Computed values

With r²SCAN, we obtain for hexagonal Fe₃WSc₂ (P6₃/mmc) a volume per atom of 15.3 A^3/atom.
With r²SCAN, we obtain for Sc4GePTe2 (P2/m) a volume per atom of 22.6 A^3/atom.
Calculations on orthorhombic Ga₃InBa₂ (Fmmm) with r²SCAN yield a volume per atom of 30.8 A^3/atom.
Calculations on cubic Mo₂NbTa (Fm3̄m) with r²SCAN yield a volume per atom of 16.6 A^3/atom.
Calculations on hexagonal WRh₂Ba₃O₉ (P6₃/mmc) with r²SCAN yield a volume per atom of 13.6 A^3/atom.
Calculations on trigonal Bi₄GeSe₇ (P3̄m1) with r2SCAN+rVV10 yield a volume per atom of 27.9 A^3/atom.
Calculations on tetragonal Au₃Mn (P4/mmm) with r²SCAN yield a volume per atom of 17.1 A^3/atom.
With r²SCAN, we obtain for orthorhombic Al₃Cu₂CoZr₂Hf (Amm2) a volume per atom of 16.1 A^3/atom.